Computed values

CaTl3 in Pm-3m was studied in DFT-PBEsol, where its density of electronic states g(E) within roughly 0.2 eV on either side of the Fermi level equals 0.548 states/eV per atom, its Fermi-surface average of vF equals 8.945 10⁵ m/s, its Voigt–Reuss–Hill shear modulus equals 15.76 GPa, its VRH Young's modulus equals 41.69 GPa, its second-order elastic constant C11 equals 52.91 GPa and its second-order elastic constant C12 equals 32.25 GPa.